First-principles data

| crystal | system | theory | remark | result |
|---|---|---|---|---|
| Si-doped polar orthorhombic (Pca2_1) Hf0.5Zr0.5O2 with Si on 3.12% of the cation sites and uncompensated vacancies on 3.12% of the O sites | 0 GPa, Zr16Hf15SiO62 quasirandom supercell, single configuration | PBEsol | not checked against measurements | arithmetic mean of the Voigt and Reuss bulk moduli 190 GPa; VRH shear modulus 100 GPa |
| Rh(hfac) adsorbed on Rh(211) | hfac: hexafluoroacetylacetonate | rev-vdW-DF2 | this method missed its lab check | ΔE_f (vs. Rh(s), H2O(g), CH4(g), HF(g), H2(g)) 8.38 eV |
| bilayer of α-In2Se3-type Ga2Se3 (fourfold side down) on α-In2Se3-type Ga2Se3 (fourfold side up) sliding from AcBbA BcCaB to AcBbA CaAbC stacking | site letters run upward through the stack, cations lowercase and anions uppercase | LDA | not checked against measurements; a change to the β form may be easier than sliding | energy barrier to lateral sliding of the layers 15.71 meV per unit cell; area-normalized sliding barrier 1.300 meV Å⁻² |
| gas-phase reaction BH2(OEt) → BH(OEt) + H | - | PBE0-D3(BJ) | not checked against measurements | bond strength as the dissociation enthalpy at T = 298 K 417.3 kJ/mol; entropy of reaction at 298 K and 1 bar 119 J/(mol K) |
| reaction Ta(Cp)* → Ta* + (Cp)* on Al-terminated Al3Ta(110) | - | rev-vdW-DF2 | this method puts whole depositions too far uphill | energy change of the surface reaction, each species adsorbed on its own 2.09 eV |
| second transition state in the aqueous cleavage of the Si-N bond of Si(NHSiH3)2(OH)-NHSiH3 (a cluster model of silicon nitride) by HF with acetic acid | 3 further explicit waters, etchant at 1 mol/L, its parts already together, associative path; at this point: Si-N breaks | B3LYP-D4/C-PCM | - | interatomic distance r(Si-N) for the bond to the departing group 2.597 angstrom; magnitude of the imaginary vibrational frequency 88 cm^-1 |
| fifth transition state in the aqueous oxidation of the In-P bond of In(OH)2(H2O)-PH2 (a cluster model of InP) by H2O2 | 3 further explicit waters, etchant at 1 mol/L, multistep oxidation; at this point: 2 H transfers | ωB97M-V/SMD//B3LYP-D4 | - | In-P Wiberg bond order (bond to the leaving group) 0.56; intrinsic atomic orbital partial charge on the central indium atom 1.41 e; partial charge on the leaving phosphorus from intrinsic atomic orbital analysis 0.78 e |
| amorphous In-Ga-Zn oxide (In:Ga:Zn = 1:3:6) | Zn atom (neighbours O at 1.88, 1.93 and 2.04 Å; H at 1.74 Å; nearest metal Zn at 2.96 Å; 1.74 Å from the defect) at interstitial H (charge 0; as H on metal; nearest metals Zn at 1.7 Å, Zn at 1.7 Å, Ga at 2.8 Å, Zn at 2.8 Å and Zn at 3.1 Å) | r2SCAN | a learned potential made the glass; the structure isn't a minimum in HSE06; this form is never the stable one in HSE06 | s-projected atomic spin population (PAW sphere) -0.013 electrons; l = 1 projected spin population in the atom's PAW augmentation sphere 0.009 electrons; atomic d spin population ρ_d within the PAW radius 0.075 electrons |
| aqueous conversion of [VO2F2]⁻ (tetrahedral, singlet) to [VO2F2(H2O)]⁻ (trigonal bipyramidal, singlet) | equation balanced using liquid H2O | LC-ωPBE-D3(BJ)/SMD//B3LYP-D4 with no outer waters | not checked against measurements | ΔG° at 25 °C 32.2 kJ/mol |
| Ir(cyclo[CCH2CH2CHCHCH2CH2CH])Cp adsorbed on Ir(111) | - | rev-vdW-DF2 | - | shortest adsorbate-surface Ir-Ir bond length 2.55 angstrom; nearest surface Ir distance from adsorbate C 2.03 angstrom; d_max(C-C) within the adsorbate 1.55 angstrom; longest Ir-C bond length in the adsorbate 2.23 angstrom |
| non-crystalline In-Zn oxide of metal composition In:Zn = 1:3 | O atom (bonded to 1 In and 3 Zn at 1.94 to 2.09 Å), pristine, quenched model 4 | r2SCAN | such values missed their lab check; a learned potential made the glass; the sign means little, as η is near 1 | NQCC C_Q for ¹⁷O 1.71 MHz; η_Q 1 |
| In-site Ga complexed with added H near the boundary between amorphous Al2O3 and the (001) face of bixbyite In2O3 | in bixbyite In2O3, 3.7 Å from interface 1 | r2SCAN | one site in one model; not checked against measurements | binding energy (positive if bound) relative to interstitial H 7.3 Å into the bixbyite In2O3 (Fermi level at the VBM of bixbyite In2O3) 0.06 eV; binding energy (positive if bound) relative to interstitial H 7.3 Å into the bixbyite In2O3 (Fermi level at mid-gap of bixbyite In2O3) 0.06 eV; binding energy (positive if bound) relative to interstitial H 7.3 Å into the bixbyite In2O3 (Fermi level at the CBM of bixbyite In2O3) 0.06 eV |
| gas-phase reaction SiH2Cl2 → SiCl2 + H2 | - | PBE0-D3(BJ) | the same calculation in ωB97M-V missed its lab check | ΔH‡ (298 K), one step 293.6 kJ/mol; single-step entropy of activation, ΔS‡, at 298 K and 1 bar 7 J/(mol K) |
| gaseous SiF2I | name: difluoroiodosilyl radical | r2SCAN-D4//ωB97X-D3(BJ) | not checked against measurements | ionization energy without geometry relaxation 9.33 eV; electron affinity (vertical) 1.73 eV; adiabatic electron affinity 2.67 eV; VDE of the anion 3.28 eV |
| Cl-terminated (-111) surface of monoclinic HfO2 with 9.2 Cl atoms per nm² | reaction Hf* + 4 Cl* + C2H6(g) → Hf vacancy + HfCl3(C2H5)(g) + HCl(g) at a top Hf atom (originally bonded to 4 O and 3 Cl), surface area of 1.31 nm² per cell | r2SCAN+rVV10 | this method missed its lab check on which materials etch; includes the strain of a crowded layer; may include a rearrangement of the surface | overall ΔE per removed atom 3.65 eV |
| the reaction MoNF2* → MoNF* + F* on Mo/N-terminated β-Mo2N(001) | - | rev-vdW-DF2 | - | Mo–F distance in the transition state, breaking bond 2.83 angstrom; magnitude of the imaginary vibrational wavenumber at the saddle point, slab kept rigid 70 cm^-1; net charge on the adsorbate at the saddle point (Bader partitioning) -1.27 e; E_ZPE(TS) − E_ZPE(IS) -0.03 eV |